Calculated properties

At the r2SCAN+rVV10 level, SnClF (space group P4/nmm) shows a formation energy per atom of -1.82 eV/atom.

According to r²SCAN, Bi₂Sr₄O (space group #107) has an electronic dielectric constant of 8.08.